{"compound": "tetragonal PdCoAs", "space_group": "P4/nmm, #129", "system": "same cell size and shape as CoCuAs", "method": "r2SCAN-L", "N(E) within ~0.2 eV of EF [states/eV per atom]": 0.311}
{"compound": "Al3PBi2", "space_group": "P4/mmm", "method": "MS-PBEl", "N(E) within ~0.2 eV of EF [states/eV per atom]": 0.454}